Nb in place of one Rh atom 5.2 Å below the Rh(110) surface
functional: rev-vdW-DF2
remark: this method missed its lab check on pure metals
Nb_Rh defect formation energy with chemical potentials from solid Nb and solid Rh: -1.89 eV

amorphous WSi$_2$ with one W atom replaced by Zn, mean over sites
functional: PBEsol on r²SCAN geometries
remark: not checked against measurements; a learned potential made the glass
site-substitution energy against elemental bulk Zn and W: 1.45 eV

Si-terminated ZrSi$_2$(021) slab with one As atom substituted for Si in its uppermost atomic plane, axes c < a < b
functional: RPBE on rescaled rev-vdW-DF2 geometries
remark: the same calculation in rev-vdW-DF2 missed its lab check on pure metals
substitution energy of As for Si (As referenced to gas-phase AsH$_3$ minus 3/2 H$_2$, Si to solid Si): -1.49 eV
segregation energy E$_{seg}$ with respect to the same type of site at a depth of 5.6 Å (negative if this site is favoured): -1.27 eV

Si-terminated tetragonal MoSi$_2$(112) surface with one Si atom at 0.5 Å depth replaced by H, H sits at the side of the vacancy, whose formation is included
functional: BEEF-vdW on rescaled rev-vdW-DF2 geometries
remark: the same calculation in rev-vdW-DF2 missed its lab check on pure metals
substitution energy E$_{sub}$, H on Si site, μ_H = ½ μ(H$_2$, gas), μ_Si = μ(bulk Si): 0.89 eV
segregation energy E$_{seg}$ with respect to the same type of site at a depth of 4.4 Å (negative if this site is favoured): -1.74 eV

Mo_Ti in C49-TiSi$_2$(021) (Si termination, site depth 4.5 Å), axes a < c < b
functional: BEEF-vdW on rescaled rev-vdW-DF2 geometries
remark: the same calculation in rev-vdW-DF2 missed its lab check on pure metals; the real surface would probably be partly covered by its own adatoms
Mo_Ti defect formation energy with chemical potentials from solid Mo and solid Ti: 0.94 eV

stepped Ir(211) with one Ir atom at a depth of 2.2 Å replaced by Pd
functional: rev-vdW-DF2
remark: this method missed its lab check on pure metals
Pd_Ir defect formation energy with chemical potentials from solid Pd and solid Ir: 0.26 eV
segregation energy E$_{seg}$ with respect to the same type of site at a depth of 4.6 Å (negative if this site is favoured): -0.17 eV

Ni substituted for one N atom in the top plane of the N-terminated ε-TaN(10$\bar{1}$1) surface
functional: rev-vdW-DF2
remark: this method missed its lab check on pure metals
substitution energy (Ni taken from ferromagnetic solid Ni, N returned to gaseous NH3 minus 3/2 H2): 2.22 eV
segregation energy E$_{seg}$ with respect to the same type of site at a depth of 4.8 Å (negative if this site is favoured): -3.38 eV

H in place of one Mo atom 4.0 Å below the stepped Mo(321) surface, H sits at the side of the vacancy, whose formation is included
functional: RPBE on rescaled rev-vdW-DF2 geometries
remark: the same calculation in rev-vdW-DF2 missed its lab check on pure metals
substitution energy E$_{sub}$, H on Mo site, μ_H = ½ μ(H$_2$, gas), μ_Mo = μ(bulk Mo): 2.53 eV